First-principles data

HSE gives Cd₂AlIn₃O₈ (R3̄m) an E_form of -1.7 eV atom⁻¹.

r²SCAN+D3(BJ) predicts that MgSc₂Se₄ (R3̄m) has an E_form of -1.6 eV atom⁻¹.

HSE gives MgK2ZnH2F4 (I4/mmm) an E_form of -2.1 eV atom⁻¹.

vdW-DF3-opt1 predicts that ZrWN₂ (P6̄m2) (remark: doubtful: it includes the strain energy of another functional's geometry) has an E_form of -1.0 eV atom⁻¹.

BLYP gives Pb₃Sn₂Se₂Te₃ (R3m) (remark: doubtful: it includes the strain energy of another functional's geometry) an E_form of -0.5 eV atom⁻¹.

r²SCAN+D3(BJ) gives PGaSO₆ (P312) an E_form of -1.0 eV atom⁻¹.

rSCAN gives Ca₃BeN₂O (P4/mmm) an E_form of -1.8 eV atom⁻¹.

MACE-MPA-0 (machine-learned potential) predicts that Sc₂Ga (I4/mmm) has an E_form of -0.4 eV atom⁻¹.